First-principles data

formula	symmetry	case	functional	workfunction [eV]
TaPd5Al4	P4/mmm	(110) surface, 6.3 Å film	GGA-PBEsol	4.72
(0001)-oriented intermetallic RuRh3 surface	P63/mmc	8.6 Å slab	GGA-PBEsol	5.33
AgCu4Al3	P3m1	(11-20) surface, 6.8 Å film	HSE	4.29
(10-10)-oriented intermetallic Mg4IrRh3 surface	R-3m	5.0 Å slab	HSE	3.55
(110)-oriented intermetallic PtCu2Al surface	F-43m	4.2 Å slab	HSE	4.74
tantalum vanadium carbide Ta3V2C5	C2/m	(100) slab, 17.7 Å slab	HSE	4.19
(110)-oriented intermetallic Hf2NbGa surface	P4/mmm	4.9 Å slab	HISS	4.44
zirconium germanide Zr2Ge	P4/nmm	(100) slab, 9.8 Å slab	HSE	3.61
(100)-oriented intermetallic CaPdCuGa2 surface	I-4m2	4.2 Å slab	DFT-LDA	4.03
VMoP2	P-3m1	(10-10) surface, 8.1 Å film	r²SCAN	4.81
(11-20)-oriented intermetallic MgLaPd4In2 surface	R-3m	9.1 Å slab	r²SCAN	4.01
(101)-oriented intermetallic SrCu4Sn2 surface	I4/mcm	5.6 Å slab	GGA-PBEsol	3.82
TiTaW2	Imm2	(010) surface, 4.5 Å film	r²SCAN	4.58
(100)-oriented intermetallic Ag4Cu surface	P4/nmm	8.6 Å slab	r²SCAN	4.22
(010)-oriented Sc6SeS5 surface	C2/m	11.0 Å slab	SG4	2.78
FePtCu2	P4mm	(110) surface, 7.6 Å film	GGA-PBEsol	4.98
lanthanum tantalum silicide LaTaSi3	-	(11-20) surface slab, thickness t ≈ 9 Å (ordered-cell indices), Ge substitution at the outermost Si sites	HISS	4.38
(10-10)-oriented Hf4In2BN surface	P-3m1	11.5 Å slab	GGA-PBEsol	3.73
iridium cobalt germanide Ir2CoGe4	C2/m	(001) slab, 11.1 Å slab	r²SCAN	4.71
TiTaMo2	Cmcm	(001) surface, 6.7 Å film	WC	4.40
Nb2IrSi2	P4/mbm	(100) surface, 6.1 Å film	r2SCAN+SOC	4.50
(100)-oriented LaRuAsO surface	P4/nmm	6.1 Å slab	GGA-PBEsol	3.70
(100)-oriented intermetallic Y6In5Ga surface	Cmmm	7.8 Å slab	vdW-DF3-opt2	3.94
(100)-oriented Li2HgHF6 surface	C2/m	8.4 Å slab	GGA-PBEsol	7.71